[HISS] tetragonal HfNi8(1 0 0) slab in I4/mmm, No. 139, 7.6 Å film: net magnetic moment = 0.58 μB per atom
[PBEsol] triclinic NbCrPt14 in P-1, No. 2: net magnetic moment = 0.11 μB per atom
[HSE06] Ag2CrO2, (10-10)-cut slab, about 10 Å thick, with Au for the outermost Ag: net magnetic moment = 0.54 μB per atom
[HSE06] orthorhombic MnAl2 in Fddd, No. 70: net magnetic moment = 0.82 μB per atom
[r²SCAN] monoclinic Fe2RuCo5Ni2 in Cm, No. 8: net magnetic moment = 1.58 μB per atom
[PBEsol+SOC] RuIr2Co2, (0001) film, about 10 Å thick (on the ordered crystal's own axes), with Cu for the outermost Ir: net magnetic moment = 0.45 μB per atom
[HSE06+D3(BJ)] monoclinic TiCl3 in C2/c, No. 15, 2D form, 2 layers: net magnetic moment = 0.25 μB per atom
[GAM] tetragonal Fe4Pd5(1 0 0) slab in I4/mmm, No. 139, 8.0 Å film: net magnetic moment = 1.57 μB per atom